DFT results

DFT-r2SCAN gives Ba3SrO4 (Cmmm) a main component Vzz of the EFG tensor at Sr of 1.51 ×10²¹ V/m², a ηQ(Sr) of 0.32, a Sr quadrupolar coupling magnitude of 11.1 MHz and a frequency of the uppermost Sr NQR line of 1.84 MHz.